SrTiNi2Sb2 (R3m), neutral Sr vacancy, 24-atom cell, from the pure elements by MACE-MPA-0 (machine-learned potential) => formation energy 2.8 eV
AlZnScO4 (R3m), neutral O vacancy (next to 3 Sc and 1 Zn), 28-atom supercell, -3% in-plane biaxial strain, (0001)-oriented in the ordered crystal's frame, pure-element reservoirs by r²SCAN+D3(BJ)-ATM => formation energy 6.0 eV
2H-CuGaO2 (P63/mmc), neutral H interstitial, 32-site supercell, all Δμ = 0 relative to the elemental phases by DFT (PBEsol) (remark: doubtful: it includes the strain energy of another functional's geometry) => formation energy 0.6 eV
ordered In0.8Ga0.2As (R3m), neutral As vacancy (site 1 of 5), 30-site supercell, all Δμ = 0 relative to the elemental phases by DFT (PBEsol) (remark: doubtful) => formation energy 2.3 eV
ordered In0.5Ga0.5P (Pm), neutral In vacancy (site 2 of 3), 24-site supercell, all Δμ = 0 relative to the elemental phases by optB88-vdW (remark: doubtful: it includes the strain energy of another functional's geometry) => formation energy 2.8 eV
Al3YO6 (R3), neutral H interstitial, 40-site supercell, all Δμ = 0 relative to the elemental phases by SevenNet-0 (machine-learned potential) => formation energy 2.6 eV
MgS (P3m1), neutral S on the Mg site (site 7 of 8), Mg-rich limit, 64-atom supercell by DFT (PBEsol) (remark: doubtful: it includes the strain energy of another functional's geometry) => formation energy 7.5 eV
cubic TiSrO3, neutral O interstitial, 40-site supercell, all Δμ = 0 relative to the elemental phases by DFT-LDA => formation energy 3.6 eV
Al6WTi (Cmmm), neutral Ti vacancy, 32-site supercell, all Δμ = 0 relative to the elemental phases by DFT (PBEsol) => formation energy 2.3 eV
NbTi2N3 (I4/mmm), neutral N vacancy (next to 4 Nb and 2 Ti), 30-site supercell, all Δμ = 0 relative to the elemental phases by PET-MAD-S 1.6 (machine-learned potential) => formation energy 1.2 eV
AlYSc2O6 (Cm), neutral Y on the Sc site (site 1 of 2), 30-site supercell, all Δμ = 0 relative to the elemental phases by MACE-MPA-0+D3(BJ) (machine-learned potential) => formation energy 0.5 eV
GaP (R-3m), neutral Ga vacancy, Ga-rich limit, 28-atom supercell by DFT-LDA (remark: doubtful: it includes the strain energy of another functional's geometry) => formation energy 3.1 eV
Cd2SSe (P3m1), neutral S vacancy (site 3 of 3), 36-atom cell, from the pure elements by DFT (PBEsol) => formation energy 2.7 eV
InSc2YN4 (I-4m2), neutral Y vacancy, 32-site supercell, all Δμ = 0 relative to the elemental phases by MACE-MPA-0 (machine-learned potential) => formation energy 7.5 eV
Pt3SSe5 (P3m1), neutral Se vacancy (site 1 of 5), 36-site supercell, all Δμ = 0 relative to the elemental phases by MACE-MPA-0 (machine-learned potential) (remark: doubtful: it includes the strain energy of another functional's geometry) => formation energy 1.2 eV
rock-salt NaCl (Fm-3m), neutral Cl vacancy, 32-atom cell, Na-rich by DFT (PBEsol) => formation energy 0.8 eV
TaTiSi2 (R-3m), neutral Si vacancy, 28-site supercell, all Δμ = 0 relative to the elemental phases by LAK (remark: doubtful: it includes the strain energy of another functional's geometry) => formation energy 1.2 eV
V6GeSi (Pm-3), neutral Si vacancy, 32-atom cell, from the pure elements by PW91 (remark: doubtful: it includes the strain energy of another functional's geometry) => formation energy 4.9 eV
ordered In0.25Ga0.75Te (P3m1), neutral Te on the In site, 32-site supercell, all Δμ = 0 relative to the elemental phases by PET-OMat-S+D3(BJ) (machine-learned potential) => formation energy 1.6 eV
InSc3YN5 (Imm2), neutral Sc vacancy (site 3 of 3), 30-site supercell, all Δμ = 0 relative to the elemental phases by DFT (PBEsol) => formation energy 8.9 eV
Nb2CSn MAX phase (P63/mmc), neutral C interstitial, 32-atom cell, from the pure elements by DFT (PBEsol) => formation energy 3.0 eV
In3GaN4 (R3m), neutral Li interstitial, 32-atom cell, from the pure elements by PBEsol+D3 (remark: doubtful: it includes the strain energy of another functional's geometry) => formation energy -0.2 eV
ordered ZnS0.5Se0.5 (P-4m2), neutral Zn interstitial, 32-site supercell, all Δμ = 0 relative to the elemental phases by DFT (PBE) => formation energy 3.1 eV
ordered Ta0.5Nb0.5C (P4/mmm), neutral Nb vacancy, 32-site supercell, all Δμ = 0 relative to the elemental phases by revTPSS (remark: doubtful: it includes the strain energy of another functional's geometry) => formation energy 4.4 eV